Q: What does r2SCAN give for the Sc-Mg-Pt-Au compound ScMgPtAu (space group F-43m)?
A: The calculated bandgap energy is 0.00 eV.

Q: What does HSEsol give for Rb2CuAuBr6 (rubidium copper gold bromide) (space group P2_1/c)?
A: The calculated bandgap energy is 1.46 eV.

Task: estimate the HSE06 result for Ca2NiO4 (calcium nickel oxide) (space group I4/mmm).
Answer: calculated bandgap energy 0.00 eV

Task: estimate the HSE06 result for matlockite-type SrBrF (space group P4/nmm).
Answer: calculated bandgap energy 6.47 eV

Q: What does r2SCAN give for the Ca-Ag compound CaAg (space group Cmcm)?
A: The calculated bandgap energy is 0.00 eV.

Q: What does r²SCAN+U give for Ni4FeO5 (space group C2/m)?
A: The calculated bandgap energy is 1.99 eV.

Q: What does HSE06 give for Rb2CuTaS4 (space group Fddd)?
A: The calculated bandgap energy is 2.97 eV.

Task: estimate the rev-vdW-DF2 result for PdBrCl (space group P-1).
Answer: calculated bandgap energy 0.44 eV

Task: estimate the HSE06 result for Mg2ZrI6 (space group P21/m).
Answer: calculated bandgap energy 0.67 eV

Task: estimate the DD-r²SCANH result for K2(BF4)Cl (space group P-4m2).
Answer: calculated bandgap energy 9.26 eV

Q: What does r²SCAN+rVV10 give for Bi2C40(CO3)3 (space group R3)?
A: The calculated bandgap energy is 0.00 eV.

Task: estimate the r2SCAN result for NiH2 (nickel hydride) (space group I4_1/amd).
Answer: calculated bandgap energy 0.00 eV

Q: What does r2SCAN give for KMnTe2 (potassium manganese telluride) (space group I-4m2)?
A: The calculated bandgap energy is 0.00 eV.

Q: What does PBE give for BaSiO2(OH)2 (space group Fdd2)?
A: The calculated bandgap energy is 4.95 eV.

Task: estimate the r²SCAN+rVV10 result for HoCuF4 (holmium copper fluoride) (space group Cmmm) (remark: 4f levels left out).
Answer: calculated bandgap energy 2.59 eV

Task: estimate the HSE06 result for BaPo2 (space group I4/mcm).
Answer: calculated bandgap energy 0.46 eV

Task: estimate the HSE06 with spin-orbit coupling result for PbSe (lead selenide) (space group I4_1/amd).
Answer: calculated bandgap energy 1.03 eV
Measurements on PbSe (halite, Fm-3m) find a band gap of 0.27 eV.

Q: What does r2SCAN give for U4ZrC3 (uranium zirconium carbide) (space group R-3m)?
A: The calculated bandgap energy is 0.00 eV.

Task: estimate the r2SCAN result for alpha-Fe2O3.
Answer: calculated bandgap energy 1.52 eV
Experimentally, Fe2O3 (R-3c) has a band gap of 2.2 eV (hematite).

Q: What does evGW0 give for LiAuS (lithium gold sulfide) (space group Fddd)?
A: The calculated bandgap energy is 2.58 eV.

Q: What does r2SCAN give for TlBCl4 (space group P-421c)?
A: The calculated bandgap energy is 5.14 eV.

Q: What does HSE06 give for Tl2Nb2O7 (thallium niobium oxide) (space group Imma)?
A: The calculated bandgap energy is 0.74 eV.

Q: What does HSE06+D3 give for the Ti-Zn compound Ti2Zn (space group R-3m) (spin polarisation off)?
A: The calculated bandgap energy is 0.00 eV.

Q: What does HSE06 give for BaLuNbO5 (barium lutetium niobium oxide) (space group Amm2)?
A: The calculated bandgap energy is 2.41 eV.